Computed values

* SrZnGe (P63/mmc): HSE06 calculated band gap 0.00 eV
* Pd2CaF8 (C2/m, no. 12): HSE06 calculated band gap 3.24 eV
* Co5CuO8 (R-3m, no. 166): r²SCAN+U calculated band gap 0.88 eV
* VMg14CaO16 (P4/mmm, no. 123): r²SCAN+U calculated band gap 2.40 eV